Va_H in beta-strontium imide (growth conditions giving the lowest defect formation energy) was studied in r2SCAN with HSE06 band edges, where its defect formation energy of the +3 charge state for E_F at the valence band edge equals -2.00 eV, its defect formation energy of the +2 charge state for E_F at the valence band edge equals -0.99 eV, its defect formation energy of the +1 charge state for E_F at the valence band edge equals 0.80 eV, its defect formation energy of the 0 charge state for E_F at the valence band edge equals 1.23 eV and its defect formation energy of the -1 charge state for E_F at the valence band edge equals 2.40 eV.
Ca3La2Au2 (C2/m) was studied in DFT (r2SCAN), where its Au quadrupolar coupling constant C_Q (absolute value) equals 261 MHz and its frequency of the uppermost Au NQR line equals 144 MHz.